[DFT-PBE] ordered Sn0.25Ge0.75O2 in Pmmm, No. 47: lattice constant a = 2.995 Å, lattice constant b = 6.460 Å, lattice constant c = 6.509 Å, density = 6.127 g/cm³, mean distance to the nearest neighbour = 1.927 Å, shortest distance from Ge to its first shell of neighbours = 1.881 Å
[DFT-PBE] TaW3Si8 in Pmmm: lattice constant a = 3.240 Å, lattice constant b = 6.489 Å, lattice constant c = 7.952 Å, density = 9.508 g/cm³, mean distance to the nearest neighbour = 2.633 Å, shortest distance from W to its first shell of neighbours = 2.635 Å
[DFT-PBEsol] bismuth scandium oxide in R3c, No. 161, -1.5% biaxial strain in the (0001) plane: lattice constant a = 5.623 Å, lattice constant c = 14.51 Å, density = 7.574 g/cm³, mean distance to the nearest neighbour = 2.095 Å, longest distance from Bi to its first shell of neighbours = 2.431 Å, strain normal to the (0001) plane = 1.432 %
[DFT-PBE] ordered Cd0.5Hg0.5O in P4/mmm, No. 123, +3% biaxial strain in the (001) plane: lattice constant a = 3.546 Å, lattice constant c = 4.675 Å, density = 9.742 g/cm³, mean distance to the nearest neighbour = 2.338 Å, shortest distance from Cd to its first shell of neighbours = 2.338 Å, longest distance from Cd to its first shell of neighbours = 2.508 Å